## AlBN$_2$ [R3m], ε_[0001] = +1%, uniaxial
PBEsol results
mean transverse normal strain: -0.158 %